Calculated properties

Hf impurity in NV (space group P-6m2) (rich limits from the elemental reference phases or the onset of spontaneous vacancy formation, neglecting secondary compound phases) was studied in RPBE on r²SCAN geometries (remark: the same calculation in r2SCAN missed its lab check; this route is in doubt), where its equilibrium Ea for V-vacancy-assisted diffusion from the ground-state site, V-rich equals 5.89 eV and its equilibrium Ea for V-vacancy-assisted diffusion from the ground-state site, N-rich equals 3.94 eV.